DFT results

formula	space group	system	theory	remark	result
Sn3Pt2	No. 194	-	r²SCAN+SOC	-	electronic density of states near the Fermi level (within about 0.4 eV) 0.309 states/eV per atom
ordered Si1.5Ge0.5C	No. 31	neutral antisite Si on the Ge sublattice, 24-atom supercell	PBEsol	-	electronic density of states near the Fermi level (within about 0.4 eV) 0.126 states/eV per atom
SnPdTe4	No. 10	neutral native Sn interstitial, 24-atom supercell	PBEsol	-	electronic density of states near the Fermi level (within about 0.4 eV) 0.465 states/eV per atom
SnCu7	No. 225	-	BLYP	doubtful	electronic density of states near the Fermi level (within about 0.4 eV) 0.296 states/eV per atom
AlZn2SrSi	No. 107	neutral Sr monovacancy, 25-atom supercell	LDA	-	electronic density of states near the Fermi level (within about 0.4 eV) 0.305 states/eV per atom
Al2WTi3C2	No. 156	substitutional Zr on the Ti site (site 2 of 3), 1 of 12 replaced	PBEsol	-	electronic density of states near the Fermi level (within about 0.4 eV) 0.382 states/eV per atom
NbPtGe	Pnma	-	PBEsol	-	electronic density of states near the Fermi level (within about 0.4 eV) 0.646 states/eV per atom; polycrystalline shear modulus in the Voigt-Reuss-Hill approximation 65.32 GPa; Young's modulus (Voigt–Reuss–Hill average) 178.0 GPa; Poisson's ratio (Voigt–Reuss–Hill average) 0.362; longitudinal sound velocity v_l (polycrystalline) 4.885 km s⁻¹; transverse acoustic velocity v_T in polycrystalline form 2.269 km s⁻¹
PdRh4Ti5	No. 123	substitutional Mg on the Ti site (site 1 of 3), 1 of 20 replaced	r2SCAN	-	electronic density of states near the Fermi level (within about 0.4 eV) 1.084 states/eV per atom
Ti8PbO9	R3m	middle pair	r2SCAN	-	electronic density of states near the Fermi level (within about 0.4 eV) 0.289 states/eV per atom; energy of the pair relative to the two isolated defects -0.829 eV
Zr2C (dizirconium carbide)	No. 164	-	rSCAN	-	electronic density of states near the Fermi level (within about 0.4 eV) 0.743 states/eV per atom
Sr2Pd4PAs3	P-4m2	Si substituting for As (5-fold site), 1 in 12	HSE06	-	electronic density of states near the Fermi level (within about 0.4 eV) 0.371 states/eV per atom
Ni3Ti2Si4	No. 164	substitutional Ta on the Ti site, 1 of 8 replaced	r2SCAN	-	electronic density of states near the Fermi level (within about 0.4 eV) 0.374 states/eV per atom
WTa	No. 2	-	r2SCAN	-	electronic density of states near the Fermi level (within about 0.4 eV) 0.690 states/eV per atom
Ni5CoFe4Mn2	No. 25	-	HSE06	-	electronic density of states near the Fermi level (within about 0.4 eV) 0.378 states/eV per atom; spin polarization near E_F -43.59 %; max. atomic spin moment m_s 3.753 μB
Sb4AsTe7	No. 164	substitutional Si on the As site, 1 of 4 replaced	rVV10	-	electronic density of states near the Fermi level (within about 0.4 eV) 0.356 states/eV per atom
Au2Ag	Pnma	neutral Ag-on-Au antisite (site 2 of 2), 24-atom cell	r2SCAN	-	electronic density of states near the Fermi level (within about 0.4 eV) 0.248 states/eV per atom